First-principles data

Crystal, Space group, Theory, Result
tetragonal BeCdSnSiP4, "I-4, No. 82", DFT-r2SCAN, mass per unit volume 3.926 g/cm^3; ⟨d_NN⟩ 2.317 Å; lattice parameter a 5.468 Å; lattice parameter c 11.10 Å; avg. distance from Sn to its 4 NNs 2.499 Å; avg. distance from Si to its 4 NNs 2.278 Å
orthorhombic LaYScGa2, "F222, No. 22", DFT-r2SCAN, mass per unit volume 5.288 g/cm^3; ⟨d_NN⟩ 2.865 Å; avg. distance from Sc to its 8 NNs 3.085 Å; avg. distance from Y to its 8 NNs 3.085 Å
orthorhombic TiNb3Si2, "Fmm2, No. 42", DFT-r2SCAN, mass per unit volume 6.603 g/cm^3; ⟨d_NN⟩ 2.600 Å; lattice parameter a 5.062 Å; unit cell dimension b 8.744 Å; lattice parameter c 8.699 Å; avg. distance from Ti to its 15 NNs 3.016 Å
orthorhombic Zr5Pt, "Cmmm, No. 65", DFT-r2SCAN, mass per unit volume 8.462 g/cm^3; ⟨d_NN⟩ 2.933 Å; lattice parameter a 4.751 Å; unit cell dimension b 14.82 Å; lattice parameter c 3.630 Å; avg. distance from Zr to its 14 NNs 3.243 Å
orthorhombic Pb5STe2Se2, "Imm2, No. 44", DFT-HSE06, mass per unit volume 7.944 g/cm^3; ⟨d_NN⟩ 3.051 Å; lattice parameter a 4.421 Å; unit cell dimension b 6.298 Å; lattice parameter c 22.24 Å; avg. distance from Se to its 6 NNs 3.134 Å
rhombohedral Nb2Cr3Mo, "R-3m, No. 166", DFT-r2SCAN, mass per unit volume 8.284 g/cm^3; ⟨d_NN⟩ 2.627 Å; lattice parameter a 4.960 Å; lattice parameter c 12.36 Å; avg. distance from Cr to its 6 NNs 2.489 Å; avg. distance from Mo to its 6 NNs 2.508 Å
cubic Sr2FeRuO6, "Fm-3m, No. 225", DFT-r2SCAN, mass per unit volume 5.858 g/cm^3; ⟨d_NN⟩ 2.117 Å; lattice parameter a 7.859 Å; avg. distance from Fe to its 6 NNs 1.982 Å; avg. distance from Ru to its 6 NNs 1.947 Å
monoclinic SbAsAg2Se4, "P2/m, No. 10", DFT-r2SCAN, mass per unit volume 6.671 g/cm^3; ⟨d_NN⟩ 2.799 Å; avg. distance from Sb to its 6 NNs 2.859 Å; avg. distance from As to its 6 NNs 2.771 Å
trigonal WHfTiS6, "P312, No. 149", DFT-PBEsol, mass per unit volume 5.883 g/cm^3; ⟨d_NN⟩ 2.395 Å; lattice parameter a 6.053 Å; lattice parameter c 5.360 Å; avg. distance from Ti to its 6 NNs 2.416 Å; avg. distance from Hf to its 6 NNs 2.503 Å
La4Y4Sn3GeO2, Amm2, DFT-r2SCAN, mass per unit volume 6.176 g/cm^3; ⟨d_NN⟩ 2.764 Å; lattice parameter a 6.588 Å; unit cell dimension b 6.589 Å; lattice parameter c 17.00 Å; avg. distance from Sn to its 9 NNs 3.314 Å
orthorhombic Zr4Ti2BSb2, "Amm2, No. 38", DFT-r2SCAN, mass per unit volume 6.819 g/cm^3; ⟨d_NN⟩ 2.683 Å; lattice parameter a 3.760 Å; unit cell dimension b 12.67 Å; lattice parameter c 7.307 Å; avg. distance from Ti to its 2 NNs 2.451 Å
Cs2WOCl5, I4mm, DFT-r2SCAN, mass per unit volume 3.980 g/cm^3; ⟨d_NN⟩ 2.525 Å; lattice parameter a 7.137 Å; lattice parameter c 10.53 Å; average nearest-neighbor distance for chlorine atoms 2.427 Å